DFT results

Calculations on a surface N atom (bonded to H and 2 Si; donating an H bond to N; level with the adsorbate-free surface's top heavy atom) beside reacted aniline (split into C6H6N (on Si) and H (on N)) on pristine β-Si3N4(10-10) (adsorbed at a surface density of 0.76 × 10¹⁴ per cm²) with HSE06 ΔSCF on r2SCAN+rVV10 geometries (remark: its lab check passed, but had no case like this; other products may be lower) yield an EB(N 1s) (adsorbate-free surface E_vac = 0, calibrated to one experimental line) of 403.35 eV and a nitrogen 1s core-electron binding energy shift (ΔCEBE) from the same level in the substrate of -0.24 eV.